Simulation summary

1. corundum (Al2O3), substitutional phosphorus on the aluminum site, defect charge -2, P in a relaxed off-site position, scattering by free carriers excluded, 1e20 defects per cm³: r2SCAN + T-matrix and Boltzmann transport (remark: this method missed its lab check on dopants that give free carriers; the defect's scattering is probably a little low) mean inverse phonon lifetime at 2 THz from defect-induced force-constant changes alone 2.4 ns⁻¹, mean inverse phonon lifetime at 3 THz from defect-induced force-constant changes alone 14 ns⁻¹, mean inverse phonon lifetime at 4 THz from defect-induced force-constant changes alone 78 ns⁻¹, mean inverse phonon lifetime at 6 THz from defect-induced force-constant changes alone 290 ns⁻¹, mean inverse phonon lifetime at 8 THz from defect-induced force-constant changes alone 260 ns⁻¹, mean inverse phonon lifetime at 12 THz from defect-induced force-constant changes alone 240 ns⁻¹
2. a regular C-C bond near the interface of SiO2 on the polar faces of 4H-SiC (model 4), 1.1 Å into the 4H-SiC from interface 1, the Si face, (0001), of 4H-SiC against SiO2, total charge 0, reaction: C-C + HCl → C-Cl + H-C: HISS (remark: one path at one site in one model; not checked against measurements) energy difference between final and initial states, E_f − E_i 4.22 eV